Computed values

- colquiriite-type CaF6GaLi(2-1-14) slab: DFT-r2SCAN surface energy γ 0.7 J/m²
- Bi17O36TiY6(1-10) slab (P1): DFT-r2SCAN (remark: perhaps lowered by a distortion) surface energy γ 0.5 J/m²